AuIn5S4Se4 in P-42m, #111, constrained to the AgIn5S4Se4 lattice by DFT-r2SCAN -> mean distance to the nearest neighbour 2.541 Å, mean distance from the Au site to its 4 nearest neighbours 2.620 Å
Na2GeN2 in I4/mmm, #139, (100)-plane biaxial strain: +1.5% by DFT-r2SCAN (remark: without LO-TO splitting) -> top optical phonon 963 cm-1
HgGa2S2Se2 in C2, #5, 2 GPa by DD-RSH-CAM -> computed band gap 2.6 eV
Ba4B2O6BrCl in P3m1, #156 by MACE-MPA-0 (machine-learned potential) -> volume 21 Å³/atom
Pt2As in I4/mmm by DFT-PBEsol -> density of states within about 0.2 eV of the Fermi level 0.293 states/eV per atom, mean Fermi velocity 8.284 10⁵ m/s, Drude plasma energy (mean over directions) 5.902 eV, Drude plasma energy (in the basal plane) 4.059 eV, Drude plasma energy (along c) 8.459 eV, resistivity times mean free path, ρλ (mean over directions) 14.06 10⁻¹⁶ Ω m²
InGeSb2 in R-3m, #166 by DFT-HSE06 -> density of states within about 0.2 eV of the Fermi level 0.430 states/eV per atom, mean Fermi velocity 10.82 10⁵ m/s
Zr3C2 in P-3m1, #164 by DFT-HSE06 (remark: without LO-TO splitting) -> top optical phonon 579 cm-1
LiCo2GaSe4 in I-42m, #121 by SCAN+rVV10 -> largest spin moment on one atom 2.409 μB
Ca3Ga2O6 in I4/mmm, #139, 6 GPa by DFT-r2SCAN -> volume 12 Å³/atom
LaNiN in P42/mmc, #131 by DFT-PBEsol -> lowest optical phonon at the zone centre (negative if imaginary) 92.57 cm⁻¹
MgAg2SiS4 in I-42m, #121, constrained to the MgAg2GeS4 lattice by DFT-PBEsol (remark: without LO-TO splitting) -> top optical phonon 480 cm-1
Ca2InSbO6 in C2/m, #12, (100) in-plane biaxial strain of +1.6%, no out-of-plane cell relaxation by DFT-PBEsol -> mean electronic relative permittivity 4.434, long-wavelength refractive index (mean over directions) 2.106
ordered W0.5Mo0.5Si2 in P4/nmm, #129 by r2SCAN+SOC -> volume 13 Å³/atom
NaScBi2O6 in R3, +3% biaxial strain in the (0001) plane by DFT-r2SCAN (remark: without LO-TO splitting) -> top optical phonon 535 cm-1
Zn2GeSiN4 in I-42m, #121 by HISS+SOC -> computed smallest direct gap 4.193 eV
ordered SnS0.75Se0.25 in C2/m, #12 by PET-OMat-S (machine-learned potential) -> volume 26 Å³/atom
ZnAl2O4 spinel in Fd-3m, -0.75% uniaxial strain along [110] by DFT-HSE06 -> density 4.632 g/cm³, mean distance to the nearest neighbour 1.913 Å, shortest distance from Al to its first shell of neighbours 1.906 Å, longest distance from Al to its first shell of neighbours 1.915 Å, mean transverse strain 0.200 %; vs expt.: unstrained ZnAl2O4 (gahnite, Fd-3m): density = 4.62 g/cm³
HfZr2TiO8 in I-42m, #121, (001)-plane biaxial strain: +1% by DFT-PBEsol -> volume 11 Å³/atom
AuAlS2 in P2/c, #13 by DFT-PBEsol -> hole mass (harmonic mean over directions) 0.331 m_e, shear modulus (Hill average) 36.38 GPa, Young's modulus (Hill average) 95.57 GPa, Poisson's ratio (Hill average) 0.313, longitudinal speed of sound in a polycrystal 4.541 km/s
RuGa2 in Fddd, at 3 GPa by DFT-HSE06 -> computed band gap 0.6 eV; vs expt.: RuGa2 (Fddd) at ambient pressure: band gap = 0.42 eV
Sn4PbGeSi2 in Cm, #8 by LAK (remark: doubtful: it includes the strain energy of another functional's geometry) -> energy of formation 0.2 eV/atom
Ba2CuSi in R3m, #160 by AM05 -> energy of formation -0.3 eV/atom
CoGa2 in P4/mmm, #123 by DFT-PBEsol -> elastic constant C13 86.43 GPa, elastic constant C33 308.8 GPa, elastic constant C44 65.44 GPa, Drude plasma energy (mean over directions) 5.896 eV, Drude plasma energy (in the basal plane) 6.421 eV, Drude plasma energy (along c) 4.672 eV
TiMoP2 in P-3m1, #164 by HISS -> computed band gap 0.0 eV
Heusler MnCo2Si in Fm-3m, +1.5% biaxial strain in the (110) plane by DFT-r2SCAN -> net moment 1.3 μB/atom; vs expt.: unstrained MnCo2Si (full-Heusler, Fm-3m): saturation moment per atom = 1.27 μB (bulk)
Rh2PdAuNi4Ge4 in I4mm, #107, (001)-plane biaxial strain: +0.8% by HSEsol -> volume 13 Å³/atom
rhombohedral Sb2Te3, under +1.2% shear between [1-100] and [11-20] by DFT (LDA) -> energy relative to the unstrained cell 0.421 meV/atom, shear stress 0.368 GPa
Mg2HgZn3S6 in P3m1, #156 by DFT-PBEsol -> elastic constant C13 44.41 GPa, elastic constant C33 117.6 GPa, elastic constant C44 18.87 GPa, Poisson's ratio (Hill average) 0.345, longitudinal speed of sound in a polycrystal 4.839 km/s, transverse speed of sound in a polycrystal 2.353 km/s
Ru3WO8 in Immm, #71 by DFT (LDA) -> volume 10 Å³/atom
InAlBSb3 in P3m1, #156 by DFT-HSE06 -> elastic Debye temperature 272.8 K
Pb6S5Se in P-3m1, #164 by WC (remark: doubtful: it includes the strain energy of another functional's geometry) -> energy of formation -0.5 eV/atom
CaCo2Si2 in I4/mmm, #139, (001)-plane biaxial strain: +2.4% by DFT-HSE06 -> lowest optical phonon at the zone centre (negative if imaginary) 205.3 cm⁻¹